Simulation summary

formula, symmetry, functional, position of the reflectivity dip [nm], reflectivity at the dip wavelength [%]
orthorhombic CoGaAl intermetallic, "Pnma, no. 62", DFT (r2SCAN), 490, 34
orthorhombic YRhC2 (yttrium rhodium carbide), "Amm2, no. 38", DFT (r2SCAN), 420, 34
hexagonal LaRh intermetallic, "P63/mmc, no. 194", DFT (r2SCAN), 610, 44
cubic VMo3 intermetallic, "Fm-3m, no. 225", DFT (r2SCAN), 400, 55
trigonal CaLaPd2P2 (calcium lanthanum palladium phosphide), "P-3m1, no. 164", DFT (r2SCAN), 520, 33
cubic MnRuRhGa intermetallic, "F-43m, no. 216", DFT (r2SCAN), 440, 50
tetragonal HfTiNi4Al2 intermetallic, "P4/mmm, no. 123", DFT (r2SCAN), 710, 35
rhombohedral Ti2CSb, "R-3m, no. 166", DFT (r2SCAN), 450, 38
Ba4SnTeBr2, P2/m, r2SCAN+rVV10, 440, 18
CaMgSn, P-62m, DFT (r2SCAN), 400, 55
rhombohedral Y2MgZn16 intermetallic, "R3m, no. 160", DFT (r2SCAN), 660, 59
rhombohedral Y8CN3S3, "R-3m, no. 166", DFT (r2SCAN), 410, 16
orthorhombic Sc3MoC3 (scandium molybdenum carbide), "Cmcm, no. 63", DFT (r2SCAN), 410, 36
orthorhombic V6Mo5Pd intermetallic, "Immm, no. 71", DFT (r2SCAN), 390, 57
MgIrIn4, I4/mcm, DFT (r2SCAN), 630, 48
TaNb, Pm-3m, DFT (r2SCAN), 570, 43